| Compound | Symmetry | System | Method | Mean distance to the closest neighbouring atom [Å] | Distance between the top and bottom atomic planes of the slab [Å] | Minimum nearest-neighbour distance [Å] |
|---|---|---|---|---|---|---|
| cubic SnPdBa | P2₁3 | (001) facet, 3.5 Å thick | DFT (PBEsol) | 2.717 | 2.101 | 2.561 |